Calculated properties

At the r²SCAN level, orthorhombic VNi<sub>2</sub>P<sub>3</sub> [No. 26] shows a principal plasma energy ratio ħω_p,mid/ħω_p,max of 0.96, a solar-weighted absorptance of a planar surface of 47 %, a daylight transmittance at a film thickness of 10 nm of 25 %, a Q<sub>LSP</sub> (−ε′/ε″) at 633 nm of 0.00, a reflectivity at 633 nm of 49 % and a reflectance contrast between polarisations at 633 nm of 3 points.

At the r²SCAN level, the (103) facet of tetragonal Ag<sub>5</sub>B<sub>3</sub> [No. 140] shows a work function φ of 4.58 eV.

According to r²SCAN's bands fitted to HSE06's (with spin-orbit coupling), hexagonal Zr<sub>2</sub>N<sub>2</sub>S [No. 194] has an energy gap E<sub>g</sub> of the band structure used, at the HSE06+SOC level of 1.43 eV.

According to r²SCAN, NaEuIrH6 [F-43m] has a TD-DFT optical penetration depth δ<sub>p</sub> at λ = 30.4 nm of 24.6 nm, a TD-DFT optical penetration depth δ<sub>p</sub> at λ = 58.4 nm of 15.8 nm, a R(30.4 nm) from TDDFT of 0.65 % and a R(58.4 nm) from TDDFT of 2.37 %.

According to r²SCAN, monoclinic Sc<sub>6</sub>As<sub>5</sub>S [No. 12] has a magnetic moment per atom of 0.00 μB per atom.

At the r²SCAN level, hexagonal MnFeGa [No. 194] shows an incompressibility of 147 GPa.

According to r²SCAN, orthorhombic Mg<sub>2</sub>GeO<sub>4</sub> [No. 74] has a G of 100 GPa and a Young's modulus of elasticity of 248 GPa. As measured, Mg2GeO4 (spinel, Fd-3m) has a shear modulus of 110 GPa (single crystal, 298 K).

At the r²SCAN level, OsIr3 [Pm-3m] shows a spin polarization of the current (negative for minority spin) of 0.00 %, a minimum plasma frequency over all directions of 9.44 eV, a free-carrier plasma frequency along the direction where it is highest of 9.44 eV, a ρλ of 4.4 10⁻¹⁶ Ω m², a resistivity–mean free path product along the most favorable axis of 4.4 10⁻¹⁶ Ω m² and a worst-axis ρλ product of 4.4 10⁻¹⁶ Ω m².